Calculated properties

We ran r²SCAN on the Ni-doped (11-23)[1-100] symmetric tilt GB in hcp Ru (one solute atom per 0.83 nm²) (remark: this method missed its lab check) and found that its energy change on moving the solute from a substitutional site in bulk Ru to the most stable segregation site is -0.38 eV. We ran r²SCAN on Cr at the coincidence interface of Ru(0001) with O-terminated α-quartz SiO2(0001) (one solute atom per 0.82 nm², matched at 13:4 surface cells, rotated by 13.9°, SiO2 strained by -0.9% and -0.9%) (remark: not checked against measurements; an idealized interface, with no sites tried inside the SiO2) and found that its energy change on moving the solute from a substitutional site in bulk Ru to the most stable segregation site is -2.11 eV.